compound; space group; theory; bulk modulus B0 [GPa]; experiment
GaMg3La4; No. 123; r2SCAN; 37; -
Ga5IrTi; No. 123; r2SCAN; 123; -
GdCBr; No. 12; r2SCAN+rVV10; 33; -
CuPt-ordered GaAlAs2; R3m; r2SCAN; 74; -
SnAu3Mg2Y3; No. 38; r2SCAN; 83; -
C8H14CuO12; P21; r2SCAN+rVV10; 27; -
MnS2; Pnnm; r2SCAN; 75; MnS2 (hauerite, Pa-3): bulk modulus 76 GPa (static compression)
GaInZrMg; No. 47; r2SCAN; 86; -
Al2Co2YB; No. 123; r2SCAN; 136; -
Pt2Ir2La2P3; No. 119; r2SCAN; 166; -
double perovskite Ca2NaIO6; -; r2SCAN; 88; -
Al2Ca3Ge2; No. 71; r2SCAN; 51; -
Ga2Sc5Te; No. 140; r2SCAN; 76; -
Rh2V3Ta3; No. 155; r2SCAN; 233; -
Mn5Dy12C15; No. 189; r2SCAN; 118; -
VCaF6; No. 2; r2SCAN+U; 8; -